{"compound": "Mg₂Ca₂Sr₂Sb₃As", "space_group": "Cm", "method": "MACE-MPA-0 (machine-learned potential)", "energy of formation [eV/atom]": -0.95}
{"compound": "SnPb₃Se₄", "space_group": "R-3m", "method": "SOGGA11", "energy of formation [eV/atom]": -0.48}
{"compound": "AlGaO₃", "space_group": "R3c", "method": "r2SCAN", "energy of formation [eV/atom]": -2.73}
{"compound": "MgBa₂Si", "space_group": "Amm2", "method": "SevenNet-0 (machine-learned potential)", "energy of formation [eV/atom]": -0.32}
{"compound": "Co₅Nb", "space_group": "P-62m", "method": "r2SCAN", "remark": "doubtful", "energy of formation [eV/atom]": 0.07}
{"compound": "Hg₇S₄Te₃", "space_group": "R3m", "method": "r2SCAN", "energy of formation [eV/atom]": -0.18}
{"compound": "GaCuMg₄", "space_group": "I422", "method": "optB86b-vdW", "energy of formation [eV/atom]": -0.12}
{"compound": "Al₃In₂As₂Sb₃", "space_group": "R3m", "method": "LDA", "energy of formation [eV/atom]": -0.21}
{"compound": "ordered Sn₀.₂₅Si₀.₇₅", "space_group": "Cm", "method": "PBEsol", "energy of formation [eV/atom]": 0.10}
{"compound": "Au₃PtRu₂V₂", "space_group": "Fmmm", "method": "LDA", "remark": "doubtful: it includes the strain energy of another functional's geometry", "energy of formation [eV/atom]": 0.04}
{"compound": "PtZn2Al", "space_group": "P4/mmm", "method": "BEEF-vdW", "energy of formation [eV/atom]": -0.39}
{"compound": "Pd3Au", "space_group": "Pmm2", "method": "PBEsol", "energy of formation [eV/atom]": 0.00}
{"compound": "platinum monoboride (PtB)", "space_group": "Pnma", "method": "PBEsol", "energy of formation [eV/atom]": -0.06}
{"compound": "ZrBaP₂", "space_group": "R-3m", "method": "LDA", "energy of formation [eV/atom]": -1.21}
{"compound": "Ba2Ga2TaNbO10", "space_group": "P-1", "method": "vdW-DF-cx", "remark": "doubtful: it includes the strain energy of another functional's geometry", "energy of formation [eV/atom]": -2.79}
{"compound": "IrCuGeS₄", "space_group": "Imma", "method": "PBEsol", "energy of formation [eV/atom]": -0.51}
{"compound": "TaPtGe", "space_group": "P21/m", "method": "HSE06", "energy of formation [eV/atom]": -0.49}
{"compound": "Hf₃MgC", "space_group": "Pm-3m", "method": "LDA", "energy of formation [eV/atom]": -0.34}
{"compound": "SnNi₅Sb", "space_group": "P4/mmm", "method": "PET-OMat-S (machine-learned potential)", "energy of formation [eV/atom]": -0.13}
{"compound": "ordered Mg₀.₆Cd₀.₄O", "space_group": "I4/mmm", "method": "LDA", "remark": "doubtful: it includes the strain energy of another functional's geometry", "energy of formation [eV/atom]": -2.45}
{"compound": "Be3MgCd2Se6", "space_group": "C2", "method": "LDA", "energy of formation [eV/atom]": -0.73}
{"compound": "GaAl₃Ti₂Lu", "space_group": "Fmm2", "method": "PET-OMAD-S (machine-learned potential)", "energy of formation [eV/atom]": -0.44}
{"compound": "AlPtMg₂", "space_group": "P6₃/mmc", "method": "r2SCAN", "energy of formation [eV/atom]": -0.76}
{"compound": "In₂Tl₃I₅", "space_group": "C2/m", "method": "BLYP", "remark": "doubtful: it includes the strain energy of another functional's geometry", "energy of formation [eV/atom]": -0.75}